crystal & space group & expt. & functional & result \\
\hline
BiCr2O5 & P21/c & - & DFT-r2SCAN & ρ 6.95 g/cc; cohesive energy per atom 4.92 eV atom⁻¹ \\
cubic Be$_{3}$N$_{2}$ & Ia$\bar{3}$d & Be3N2 (cubic, Ia-3): density = 2.71 g/cm³ & DFT-r2SCAN & ρ 2.76 g/cc; signed distance to the hull of all other phases (positive above) 756 meV atom⁻¹; cohesive energy per atom 4.66 eV atom⁻¹ \\
monoclinic Cs$_{3}$Hg$_{2}$SnBi & P2$_{1}$/m & - & DFT-r2SCAN & ρ 5.75 g/cc; signed distance to the hull of all other phases (positive above) 65 meV atom⁻¹; cohesive energy per atom 1.57 eV atom⁻¹ \\
tetragonal LiMgNbO$_{4}$ & P4$_{1}$22 & - & DFT-r2SCAN & ρ 4.00 g/cc; signed distance to the hull of all other phases (positive above) 17 meV atom⁻¹; cohesive energy per atom 5.85 eV atom⁻¹ \\